According to r²SCAN, the HfVSi(1 0 1) surface in P4/nmm, #129 (half a layer of Hf termination above V) has a vacuum work function of 3.44 eV. According to HSE06, a Nᵢ-Nᵢ pair in wurtzite gallium(III) nitride has a spin magnetic moment in the +2 charge state of 0 μ_B, a spin magnetic moment in the +1 charge state of 1 μ_B and a spin magnetic moment in the 0 charge state of 0 μ_B.